With DFT-r2SCAN, we obtain for MgNi$_{2}$Ga intermetallic (space group #225) a magnetization M of 0.00 μB/atom.